unsupported (001) nanosheet comprising 6 cationic layers of t-Hf0.5Zr0.5O2 (P42/nmc), indexed on a 3.6 × 3.6 × 5.2 Å cell, Hf and Zr in alternate planes, with 1 HF taken up on each face per 26 Å² cell / HSE06 on r²SCAN+rVV10 geometries (remark: not checked against measurements; the film left that phase as it relaxed, and what it became depends on the search; sensitive to the arrangement of H; the k-mesh can miss a band edge) / average ionization potential of the two surfaces: 8.76 eV / mean electron affinity of the two faces: 3.04 eV / theoretical E_gap (counting any surface states): 5.7 eV
polar o-phase (Pca21) HfO2 (110) film with 8 layers of metal ions and vacuum on both sides, polar axis c, with 3 HCl taken up on each face per 36 Å² cell / one-shot HSE06 on r²SCAN+rVV10 orbitals and geometries (remark: not checked against measurements; some molecules are loosely bound and turn easily; sensitive to the arrangement of H; the k-mesh can miss a band edge) / IP (surface with the higher vacuum level): 8.60 eV / E_vac − E_VBM at the surface with the lower E_vac: 8.42 eV / electron affinity of the surface with the higher vacuum level: 3.26 eV / electron affinity χ at the face with the lower vacuum level: 3.09 eV / theoretical E_gap (counting any surface states): 5.3 eV